First-principles data

Formula & Case & Theory & Length of the H-O bond anchoring it to the surface prior to recoil [Å] & net Bader charge of the kicked hydrogen atom prior to recoil [e] & Average QTAIM charge of the O atoms directly bonded to it before the impulse [e] \\
\hline
Si$_{3}$N$_{4}$(0001) (β phase, OH coverage: 6.0 nm⁻², NH coverage: 6.0 nm⁻²) & recoil ejection of H from the surface, kick along the outward normal to the H atom, which has 1 H-O bond to the surface and lies 0.07 Å below the highest atom, 1.50 nm² cell at 0 K & DFT (r2SCAN) & 0.97 & 0.68 & -1.50 \\
Si(111), with one OH on each top Si atom & recoil ejection of H from the surface, kick along the outward normal to the H atom, which has 1 H-O bond to the surface and lies 0.01 Å below the highest atom, 1.15 nm² cell at 0 K & DFT (r2SCAN) & 0.97 & 0.65 & -1.46 \\